Simulation summary

| Compound | Space group | Case | Functional | Result |
|---|---|---|---|---|
| AlGa₃N₄ | Cm | -2% isotropic strain within the (010) plane | DFT-PBE | volume 11.2 Å³/atom |
| VWN2Se2 | P4/mmm | +1.5% biaxial strain in the (001) plane | PBE+D3(BJ) | lattice constant a 4.090 Å; lattice constant c 5.151 Å; density 8.108 g/cm³; mean distance to the nearest neighbour 2.222 Å; shortest distance from Se to its first shell of neighbours 2.576 Å; longest distance from Se to its first shell of neighbours 2.892 Å |
| FeK₂P₂O₇ | P-42₁m | - | PBE+U | energy of formation -2.58 eV/atom |
| PbSnSe₂ | P4/nmm | - | DFT (LDA) | calculated band gap 0.00 eV |
| SnAl | P6₃/mmc | cell parameters taken from GaSn | DFT-PBE | density of states within about 0.2 eV of the Fermi level 0.484 states/eV per atom; mean Fermi velocity 10.17 10⁵ m/s |
| Ga₂In₂PSbAs₂ | C2 | +0.5% strain applied along the [010] axis | DFT-PBE | lattice constant a 13.30 Å; lattice constant b 6.071 Å; lattice constant c 6.031 Å; density 5.115 g/cm³; mean distance to the nearest neighbour 2.513 Å; shortest distance from P to its first shell of neighbours 2.409 Å |
| K6BiAs | P4/mmm | - | DFT-PBEsol | volume 35.3 Å³/atom |
| Si₂VMo₂N₅ | R3m | - | PET-OMAD-S (machine-learned potential) | volume 8.7 Å³/atom |